First-principles data

formula & case & functional & remark & result \\
\hline
hydroxylated α-Al2O3(0001) surface (15.3 bridging OH nm⁻²) & reaction O-AlEt2* + O3 → O-AlEt(CH2CH2-OOOH)* (oxidant's insertion; following O-H* + AlEt3 → O-AlEt2* + C2H6; the grafted Al is bonded to one O and one OH of the surface), surface cell area 1.37 nm² & RPBE//r2SCAN+rVV10 & not checked against measurements; its electronic state is in doubt & adsorption energy before reaction (negative if bound) -0.13 eV \\
Ge(111), with one H on each top Ge atom & etch step (*Ge)GeH2Cl + H(g) → *Ge• + GeH3Cl(g) (H• breaking the last Ge-Ge back bond), 1.25 nm² cell & RPBE//r2SCAN+rVV10 & not checked against measurements & adsorption energy before reaction (negative if bound) 0.04 eV; reaction energy (from the separated reactants to the separated products) -1.44 eV; reaction energy (from the separated reactants to the adsorbed products, before desorption) -1.30 eV; desorption energy of the gaseous product -0.14 eV \\
clean α-quartz SiO2(0001) terminated with Si–O–Si bridges & reaction WF6 → WF5* + F* (dissociative adsorption), 1.44 nm² surface cell & HSE06-D3(BJ)//r2SCAN+rVV10 & not checked against measurements & adsorption energy before reaction (negative if bound) -0.33 eV; reaction energy (from the separated reactants to the product, at the best site found) 1.27 eV \\
Si(111) with a monolayer of H (one on each outermost Si atom) & etch step (*Si)3SiH + NF2(g) → (*Si)3Si• + NHF2(g) (NF2• taking H), 1.15 nm² supercell & HSE06-D3(BJ)//r2SCAN+rVV10 & not checked against measurements & adsorption energy before reaction (negative if bound) -0.09 eV; reaction energy (from the separated reactants to the separated products) 0.13 eV; reaction energy (from the separated reactants to the adsorbed products, before desorption) -0.08 eV; desorption energy of the gaseous product 0.21 eV \\
hydroxylated monoclinic HfO2 (-111) with terminal and bridging OH densities of 2.3 and 2.3 nm⁻² respectively & reaction O-AlEt2* + H2O → O-AlEt(OH)* + C2H6 (co-reactant's ligand exchange; following O-H* + AlEt3 → O-AlEt2* + C2H6; the grafted Al is bonded to one O and one OH of the surface), 1.31 nm² surface cell & r2SCAN+rVV10 & not checked against measurements & adsorption energy before reaction (negative if bound) -1.44 eV; reaction energy (from the separated reactants to the separated products) -2.24 eV; reaction energy (from the separated reactants to the separated products, at the best site found) -2.29 eV; reaction energy (from the separated reactants to the adsorbed products, before desorption) -2.63 eV; desorption energy of the gaseous product 0.40 eV \\
β-Si3N4(0001) surface with 6.0 NH2/nm² and 6.0 NH/nm² & reaction Al-N-H* + AlMe3 → Al-N-AlMe2* + CH4 (next cycle's ligand exchange; following N-H* + AlMe3 → N-AlMe2* + CH4 and then N-AlMe2* + NH3 → N-AlMe(NH2)* + CH4 and then N-AlMe(NH2)* + NH3 → N-Al(NH2)2* + CH4; the grafted Al is bonded to one N and two NH2 of the surface), 1.50 nm² surface cell & HSE06-D3(BJ)//r2SCAN+rVV10 & not checked against measurements & adsorption energy before reaction (negative if bound) -1.83 eV \\